Simulation summary

According to rev-vdW-DF2, the reaction AlH2(Cp)* → AlH(Cp)* + H* on Al/Co-terminated CoAl(110) (remark: this method puts whole depositions too far uphill) has a Δ$_{r}$E for separately adsorbed species of -0.08 eV.
At the HSE06 (relaxed in HSE06) level, O_i in a-InGaZnO$_{4}$ (at a site where it rests at charge 0 as a peroxide ion, with O bonded to Ga at 1.94 Å, Ga at 2.32 Å, and O bonded to Ga at 1.89 Å, Zn at 2.27 Å, Zn at 2.36 Å) (remark: a learned potential made the glass; not checked against measurements, and a related check on crystals missed; one site in one model) shows a (0/−1) level's depth below the conduction band minimum of 0.61 eV, a (−1/−2) level's depth below the conduction band minimum of 1.70 eV, a (0/−2) level relative to the valence band maximum of 1.49 eV, a (0/−1) level relative to the valence band maximum of 2.03 eV and a (−1/−2) level relative to the valence band maximum of 0.94 eV.
According to r²SCAN, Ru vacancy (V_Ru) in amorphous Ru$_{50}$Ti$_{50}$ (site average) (remark: not checked against measurements; a learned potential made the glass; sites were chosen for an easy hop of the host's atom) has a vacancy migration barrier via a neighboring Ru atom of 0.72 eV.
According to HISS, an O vacancy with added H and F near the interface of amorphous SiO2 on amorphous InGaZnO4 (model 2) (6.6 Å into the amorphous InGaZnO4 from interface 1) (remark: one site in one model; not checked against measurements) has a binding energy (positive if bound) relative to a free H atom and a free F atom (charge 0 before and after) of 7.72 eV and a binding energy (positive if bound) relative to a free H atom and a free F atom (Fermi level at the CBM of amorphous InGaZnO4) of 7.72 eV.
At the one-shot HSE06 on r²SCAN+rVV10 orbitals and geometries level, a freestanding (100)-oriented monoclinic ZrO$_{2}$ (P21/c) thin film with a thickness of 8 cation layers (no adsorbates) (remark: not checked against measurements; the k-mesh can miss a band edge) shows a mean electron affinity χ of the two faces, referenced to the bulk conduction band minimum of 3.18 eV.
At the rev-vdW-DF2 level, Al(N(CH3)2)2I adsorbed on Al/Sc-terminated Al3Sc(111) (remark: this method missed its lab check on binding energies; some starts fell apart, so it may be short-lived) shows a harmonic-oscillator adsorption free energy at 10 Pa, 200 °C of -0.62 eV, a harmonic-oscillator adsorption free energy at 10 Pa, 300 °C of -0.29 eV and a harmonic-oscillator adsorption free energy at 10 Pa, 400 °C of 0.02 eV.
At the rev-vdW-DF2 level, Cu_2/SiO$_{2}$(101) (α-cristobalite, 2.4 OSiMe3 nm⁻², 2.4 OH nm⁻²) (lowest-energy geometry found, no chemical reaction with the support) (remark: the same calculation in r2SCAN+rVV10 missed its lab check; may include a change of the surface itself; an atom lies within the surface) shows an excess energy per atom relative to the bulk metal of 1.92 eV and a cluster binding energy per atom with respect to atoms in vacuum (> 0 if bound) of 1.67 eV.
According to r²SCAN, Mo on Au's site in Au in Fm-3m (remark: the same calculation in PBEsol missed its lab check) has an isotropic elastic dipole (positive for lattice expansion) of 0.3 eV.
At the r²SCAN molecular dynamics level, the Al primary knock-on atom (PKA) in alumina (corundum lattice, 190-atom box at 0 K, 29.7 eV transferred to an atom with 6 bonds to O, knocking it away from a bond partner roughly 3° off their bond line, 14° from heading straight at a bonded atom, inclined 61° to the c-axis, O atom 1.9 Å ahead lying 0.5 Å off the initial line of flight, single simulation) shows a potential energy relative to the perfect crystal at 3.92 fs of 4.25 eV, a potential energy relative to the perfect crystal at 4.76 fs of 6.84 eV, a potential energy relative to the perfect crystal at 7.77 fs of 13.21 eV, a potential energy relative to the perfect crystal at 10.79 fs of 9.31 eV, a potential energy relative to the perfect crystal at 16.36 fs of 14.55 eV and a potential energy relative to the perfect crystal at 25.21 fs of 18.93 eV.
According to r²SCAN on HSE06 geometries, an aluminum–vacancy defect pair (AlSi–VN) in β-silicon nitride in P6$_{3}$/m (charge -1, spin 1/2, on the N site with 3 Si at a mean 1.73 Å, about Cs symmetry, nucleus: N with 3 Si at 1.72 to 1.75 Å, 4.55 Å from the atom with the most spin) has a ¹⁴N quadrupole coupling constant e²qQ/h of -2.07 MHz and an atomic spin population (Voronoi partitioning) of 0.087 electrons.
At the HSE level, a gallium–vacancy defect pair (GaSi–VSi) in zinc-blende SiGe in F$\bar{4}$3m (alloy with ordered site occupancy, spin-only moment 1 μ_B at charge state 0, 0 μ_B at charge state -1) (remark: the same atoms are lower as another defect; the spin is unsure; may be a broken-symmetry spin state) shows a (0/−1) level relative to the valence band maximum of 0.28 eV and a (0/−1) level's depth below the conduction band minimum of 0.82 eV.
At the rev-vdW-DF2 level, Mo(HBr)(NH$_{2}$) bound to the (001) face of β-Mo$_{2}$N terminated by both molybdenum and nitrogen shows a total net Bader charge summed over the adsorbate atoms of -0.19 e, a ΔWF on adsorption, 1.08 nm² per adsorbate of -0.63 eV and a maximum harmonic vibrational wavenumber of the adsorbate of 3401 cm^-1.